Task: estimate the HSE06 result for Zn substituting for Al near the a-Al₂O₃/a-InGa₃Zn₂O₈ interface (distance to interface 1 = 0.7 Å, in a-Al₂O₃, O coordination number 6) (remark: one site in one model; this method missed its lab check).
Answer: isotropic O-17 hyperfine coupling of the atom with the most spin (charge state 0) -40.1 MHz